Simulation summary

At the DFT-r2SCAN level, the (2-1-13) surface of Co4GaGe3 in R3 shows a surface energy of 1.45 J/m².
At the DFT-r2SCAN level, orthorhombic Cu2CdSiSe3S in #31 shows a volume of 21.6 Å³ per atom.
According to DFT-HSE06, triclinic Ga11RuSe30 in #1 has a computed band gap of 1.44 eV.
According to r²SCAN+rVV10, orthorhombic YZr4N6 in #63 has a density of 6.40 g/cm³, an energy above competing phases of -21 meV/atom, a cohesive energy of 7.18 eV/atom and a states at Fermi level of 0.11 per eV per atom.
According to DFT-r2SCAN, YPd3Ga2 in P6/mmm has a shear modulus of 59 GPa and a Young's modulus of 155 GPa.
At the r²SCAN+rVV10 level, tetragonal MnRh4In3 in #123 shows a largest atomic moment of 4.11 μB, a magnetisation of 0.44 T, a size of the spin polarisation at Fermi level of 1 % and a lead of parallel spins over the best other order of 31 meV per magnetic atom.
According to DFT-r2SCAN, the monoclinic Co4OsAl(101) surface in #12 has a work function of 4.92 eV.
According to r²SCAN+U, monoclinic Fe4Ga2O9 in #9 has a volume of 10.0 Å³ per atom.
At the DFT-r2SCAN level, orthorhombic Hf2Zr3In3 in #71 shows a density of 9.17 g/cm³, an energy above competing phases of 5 meV/atom, a cohesive energy of 4.95 eV/atom and a states at Fermi level of 0.70 per eV per atom.
At the DFT-HSE06 level, trigonal Bi4SiTe7 in #164 shows a computed band gap of 0.93 eV.
According to RPBE, the tetragonal Mn12Ge4N3(001) surface in #83 has an adsorption energy of H by RPBE of -0.29 eV and an adsorption energy of H less that of N by RPBE of 0.05 eV.
At the DFT-HSE06 level, monoclinic SrW2O6 in #12 shows a volume of 14.0 Å³ per atom.